Task: estimate the r2SCAN result for orthorhombic AgCaGaSr (Amm2, #38).
Answer: formation energy per atom -0.34 eV/atom